Computed values

HSE06@PBE predicts that Ga2AlAs3 [P3m1, trigonal] has a computed band gap of 1.6 eV.